With HISS, we obtain for Co on Hf's site in monoclinic HfO2 (P21/c) (net spin 5 μB at charge 0 and 4 μB at charge -1) (remark: the same atoms are lower as another defect; such values missed their lab check) a relaxation energy in charge state 0, from the equilibrium geometry of charge state -1 of 1.39 eV, a HR factor, q = 0, starting at the q = -1 geometry of 43, an effective phonon frequency ħΩ for charge state 0 in the 0/-1 configuration coordinate diagram of 28 meV, a relaxation energy in charge state -1, from the equilibrium geometry of charge state 0 of 1.47 eV, a HR factor, q = -1, starting at the q = 0 geometry of 44 and an effective phonon frequency ħΩ for charge state -1 in the 0/-1 configuration coordinate diagram of 29 meV.
With HSE06, we obtain for O_N in beta-Si₃N₄ (3-fold Si-coordinated N site, mean distance 1.74 Å, total magnetic moment 1 μB for q = -2 and 0 μB for q = -3, metastable configuration for q = -3) (remark: it has rearranged away from the named sites; one charge is never the lowest (negative U); such values missed their lab check) a relaxation energy in charge state -2, from the equilibrium geometry of charge state -3 of 1.11 eV, a HR factor, q = -2, starting at the q = -3 geometry of 21, an effective phonon frequency ħΩ for charge state -2 in the -2/-3 configuration coordinate diagram of 48 meV, a relaxation energy in charge state -3, from the equilibrium geometry of charge state -2 of 1.13 eV, a HR factor, q = -3, starting at the q = -2 geometry of 18 and an effective phonon frequency ħΩ for charge state -3 in the -2/-3 configuration coordinate diagram of 55 meV.